We ran LAK on r²SCAN geometries on an O atom (bonded to 2 In and 1 Ga; 3.73 Å from the defect) at interstitial H (charge -1; as a hydroxyl; nearest metals Zn at 2.6 Å, In at 2.8 Å, In at 2.9 Å, In at 3.1 Å and In at 3.1 Å) in amorphous In-Ga-Zn-O (In:Ga:Zn = 5:1:3) (remark: such values missed their lab check; a learned potential made the glass; metals trap two of the electrons, and in HSE06 such forms are almost never as stable as charge +1; includes a lasting rearrangement of the glass) and found that its ¹⁷O C_Q is 3.96 MHz.
When a wurtzite Al0.75Sc0.25N(0001) capacitor with B-terminated TiB2(0001) electrodes under short-circuit boundary conditions (single-domain ordered alloy film of 8 cation planes, less abundant cation in zigzag chains, atomically sharp contacts to AlB2-type TiB2 strained to the film) is calculated with PBEsol on r²SCAN+rVV10 geometries (remark: the same calculation in r2SCAN+rVV10 missed its lab check; the electrode is strained by up to 6.8%; includes any change in the interface's bonding), the change in electron Schottky barrier height on polarization reversal (P away from minus toward the electrode) is -1.23 eV.
When one He atom in amorphous Ga2O3 (at one cell's bottleneck, in a ring of 5 Ga and 5 O atoms, centred 1.52 Å from the nearest atom of the undisturbed glass, closest contact He to O 1.98 Å) is calculated with transition-state theory on r²SCAN+rVV10 (remark: not checked against measurements; a learned potential made the glass; uncertain by an order of magnitude or more; a real film may be far more permeable), the decimal logarithm of the permeability P (mol m⁻¹ s⁻¹ Pa⁻¹) of that simulation cell in the dilute-gas limit at 25 °C is -44.4, the decimal logarithm of the permeability P (mol m⁻¹ s⁻¹ Pa⁻¹) of that simulation cell in the dilute-gas limit at 200 °C is -32.9 and the decimal logarithm of the permeability P (mol m⁻¹ s⁻¹ Pa⁻¹) of that simulation cell in the dilute-gas limit at 400 °C is -27.0.
We ran r²SCAN-D4/SMD//B3LYP-D4 on Si–O bond cleavage in Si(OSiH3)2(OH)-OSiH3 (SiO2 cluster model) by HF2⁻ and NH4⁺ in aqueous solution (associative mechanism, 3 additional explicit waters, preformed etchant complex at 1 mol/L) (remark: this method missed its lab check) and found that its ΔG of the product complex vs. separated reactants (25 °C) is 17.2 kJ mol⁻¹.
When the bound O–vacancy pair, with the vacancy on the Rh site, in Rh1 Si1 [Pnma, #62] (O coordinated by 3 Si) is calculated with r2SCAN, the partial charge on oxygen from Bader analysis is -1.74 e and the V_Bader(O) is 11.4 Å^3.
We ran r2SCAN on a Zn atom (bonded to 4 O; to 3 O without the defect; 3.82 Å from the defect) at interstitial H (charge -1; as H on metal; nearest metals Zn at 1.6 Å, Zn at 1.8 Å, In at 2.7 Å, Zn at 3.2 Å and Zn at 3.6 Å) in amorphous InGaZnO4 generated with a cooling rate of 270 K/ps (remark: such values missed their lab check; a learned potential made the glass; the structure isn't a minimum in HSE06; usually not the lowest form at this charge) and found that its nuclear quadrupole coupling constant C_Q of ⁶⁷Zn is 46.5 MHz and its electric-field-gradient (EFG) asymmetry η is 0.25.
We ran binary-encounter-Bethe (BEB) theory on Hartree-Fock orbitals with an ωB97M-V threshold on gaseous FeCp(SiH3)(CO)2 (name: dicarbonyl(cyclopentadienyl)(silyl)iron) (remark: not checked against measurements; Hartree-Fock's electronic state may differ from DFT's) and found that its maximum of the total ionization cross section σ_ion(E) for electron collisions is 21.5 Å² and its incident electron energy at maximum ionization cross section is 85 eV.
We ran ωB97M-V//r²SCAN+rVV10 on MoO2Br2 adsorbed on amorphous SiO2 with 4.1 OH/nm² (slab cell with a surface area of 1.45 nm²) (remark: not checked against measurements; one patch of a glass that a learned potential made; the slab has a lower form) and found that its non-dissociative adsorption energy (negative if bound) is -0.86 eV.
We ran r²SCAN+rVV10 on a substrate-free ZrO2 film with a thickness of 8 cation layers, cut parallel to the (110) plane of the polar Pca21 crystal (c-axis polarization, 3 H2O added to each side of the slab, in-plane cell area 37 Å²) (remark: not checked against measurements) and found that its cation layer 1–2 spacing (surface layer = 1, avg. of both sides) is 1.635 Å, its cation layer 2–3 spacing (surface layer = 1, avg. of both sides) is 2.024 Å, its cation layer 3–4 spacing (surface layer = 1, avg. of both sides) is 1.627 Å and its cation layer 4–5 spacing (surface layer = 1, avg. of both sides) is 2.035 Å.
We ran PBE0-D3(BJ) on gaseous In(iPrCp) and found that its shortest In-C distance, centre to ligand is 2.601 Å, its maximum In-C distance between the central atom and its ligands is 2.628 Å, its IAO atomic charge at the In center is 0.34 e and its Bader partial charge on the In centre is 0.53 e.
We ran optB88-vdW//rev-vdW-DF2 on SiCl4* → SiCl3* + Cl* on Ru(0001) (remark: not checked against measurements) and found that its reaction energy with each species adsorbed separately is -2.32 eV.
We ran r²SCAN+rVV10//rev-vdW-DF2 on the reaction TiBr4* + SiCl3* → TiBr3* + SiBrCl3* on Si/Ti-terminated C54-TiSi2(131) (axes a < b < c) (remark: the same calculation in rev-vdW-DF2 missed its lab check; close to its periodic image, so may depend on the cell's size; further bonds break past the saddle; the top lies below the separated reactants or products) and found that its activation barrier with respect to the separately adsorbed reactants is 1.45 eV.
When the gas-phase reaction SiH3(SH) → SiH2 + H2S is calculated with r²SCAN-D4//PBE0-D3(BJ) (remark: not checked against measurements), the ΔH(298 K) of reaction is 296.3 kJ mol⁻¹.
We ran ωB97M-V//ωB97X-D3(BJ) on the appearance of Cl⁺ from gaseous SiHCl3 under electron impact (co-products: SiHCl2 + 2 e⁻) (remark: not checked against measurements) and found that its thermochemical threshold Eth(0 K) is 17.77 eV.
When the aqueous conversion of [CdF2(H2O)4] (distorted octahedral, singlet) to [CdF2(H2O)2] (tetrahedral, singlet) (reaction balanced with liquid water) is calculated with LC-ωPBE-D3(BJ)/SMD//B3LYP-D4 with no outer waters (remark: not checked against measurements), the ΔG°(25 °C) is -8.3 kJ mol⁻¹.
We ran r²SCAN on r²SCAN+rVV10 geometries on an Y_Hf–V_O pair at the 180° domain wall lying in the (010) plane of the polar o-phase (Pca2₁) of HfO2 (Pbca-type DW (tetragonal-mode reversal, no polar-layer shift), charge state +1, complex at (0, 0, 0) and (-0.25, -0.25, 0.25) of the nonpolar parent, 3-coordinate O site, 53 Å² of DW per complex, DW migration with O crossing the cation plane) (remark: not checked against measurements) and found that its clean-wall barrier for an equal wall area is 0.856 eV.
We ran ωB97X-D3(BJ) on gaseous GaH3(NH3) (name: amminetrihydridogallium) and found that its Hirshfeld charge q(Ga) is 0.19 e, its charge from Hirshfeld population analysis on each terminal H bound to the central Ga is -0.16 e and its Hirshfeld charge of the ammine ligand is 0.29 e.
We ran ωB97M(2)//PBE0-D3(BJ) on the gas-phase reaction ReO3Cl → ReO3 + Cl and found that its ΔH_diss(298 K) of the bond is 409.0 kJ mol⁻¹.
When the reaction cyclo[CH(SiCl3)CHCHCHCH]* → cyclo[CH(SiCl2)CHCHCHCH]* + Cl* on Ni/Si-terminated NiSi(111) is calculated with harmonic transition-state theory on r²SCAN+rVV10//rev-vdW-DF2 (remark: the same calculation in rev-vdW-DF2 missed its lab check on barriers), the 200 °C forward rate constant, log10(k/s⁻¹) is -0.4, the 300 °C forward rate constant, log10(k/s⁻¹) is 1.9, the 400 °C forward rate constant, log10(k/s⁻¹) is 3.6, the log10 of the reverse rate coefficient in s⁻¹ per surface site at 300 °C, for unit coverages of the reacting species is -9.1 and the log10 of the fraction of gas-phase collisions with the surface that lead to reaction at 300 °C is 0.0.
We ran r²SCAN+rVV10 on the reaction CH3Cl(g) → CH3* + Cl* (dissociative adsorption; CH3 goes to the C atom and Cl to the Si atom) at an atom of a step's edge and a top atom bonded to it (bare C and bare Si) on otherwise H-covered 4H-SiC(0001) with bilayer steps (2.62 nm² cell) (remark: not checked against measurements) and found that its energy of adsorption before reaction, with negative values for bound states is -0.84 eV and its overall reaction energy, from the separated reactants to the product is -3.74 eV.
We ran r²SCAN ΔSCF on r²SCAN+rVV10 geometries on a surface O atom (bonded to H and Zn, and to Ga of the adsorbate; donating an H bond to O; 0.5 Å above the adsorbate-free surface's top heavy atom) beside the adsorbed product of the step O-H* + GaEt3 → O-GaEt2* + C2H6 on hydroxylated wurtzite ZnO(0001) (5.6 bridging OH/nm²) (adsorbed at an areal density of 0.92/nm²) (remark: its lab check passed, but had no case like this; the slab has an unscreened polarization field; the product may have lower forms) and found that its O 1s final-state shift vs. the substrate line is 1.06 eV.
We ran ωB97M-V/SMD//B3LYP-D4 on the aqueous cleavage of the B-O bond of B(OH)2-OSi(OH)3 (a cluster model of borosilicate glass) by HF2⁻ with NH4⁺ (associative mechanism, 3 additional explicit waters, preformed etchant complex at 1 mol/L) (remark: this method missed its lab check) and found that its Gibbs free energy barrier at 25 °C (largest rise from the reactants or any preceding minimum) is 39.7 kJ mol⁻¹ and its log10 of the reaction rate per bond in 1/s from the Eyring equation at 25 °C with the preassociated etchant complex at 1 M is 5.8.
When gaseous Mo(NtBu)2Me2 (name: bis(tert-butylimido)dimethylmolybdenum) is calculated with ωB97M-V without VV10//ωB97X-D3(BJ) (remark: not checked against measurements), the electronic contribution to the mean static polarizability is 28.7 Å^3.
When the Mg–Y pair (neutral atoms, isolated) (lowest unrestricted SCF solution located) is calculated with scalar-relativistic r²SCAN, the expectation value of the total spin-squared operator S² at r = 3 Å is 1.39.